Calculated properties

| formula | symmetry | system | theory | remark | result |
|---|---|---|---|---|---|
| HgWO4 | Cmcm | - | LDA | - | calculated Eg 1.18 eV |
| BiNbTi2Zr4 | Amm2 | - | MACE-MPA-0 (machine-learned potential) | - | mean atomic volume 21.2 A^3/atom |
| Pt5Yb | Cm | (001) in-plane biaxial strain of +2%, no out-of-plane cell relaxation | SevenNet-l3i5 (machine-learned potential) | - | elastic strain energy 5.119 meV atom⁻¹; average of the two in-plane principal stresses (tension taken as positive) 3.883 GPa |
| GaFe2C | P-6m2 | under biaxial strain of -3% in the (10-10) plane | PBEsol | - | lattice constant c 11.44 Å; ρ 8.021 g/cc; average nearest-neighbor distance 2.036 Å; d_min(Ga–first shell) 2.511 Å; maximum first-shell Ga–neighbour separation r_max 2.891 Å; perpendicular strain ε⊥ along the (10-10) normal 3.282 % |
| zirconium(IV) oxide | P4_2/nmc | - | PBEsol | - | average electron effective mass 0.76 m₀ |
| CdNi8 | I4/mmm | - | HISS | doubtful: the cell isn't fully relaxed | mean atomic volume 13.0 A^3/atom |
| FeNiPt2 | P-1 | - | PBEsol | - | lowest Γ-point phonon frequency excluding acoustic modes (imaginary reported as negative) 73.54 cm-1 |
| NbBaSr2O6 | C2/m | - | PBEsol | - | formation energy from the elements -2.67 eV atom⁻¹ |
| CSe2 | P42/mnm | started as P42/mnm | r2SCAN+rVV10 | - | lattice parameter along the a axis 5.505 Å; lattice constant c 5.897 Å; ρ 3.159 g/cc; average nearest-neighbor distance 1.691 Å; minimum nearest-neighbour distance for C 1.691 Å |
| Al4InP4Sb | R3m | (0001) in-plane biaxial strain of +3%, no out-of-plane cell relaxation | PBEsol | - | calculated Eg (direct) 0.512 eV |
| InLu3C | Pm-3m | - | PBEsol | - | lowest Γ-point phonon frequency excluding acoustic modes (imaginary reported as negative) 83.03 cm-1 |
| Sc3VO6 | R3 | - | WC | - | calculated Eg 0.00 eV |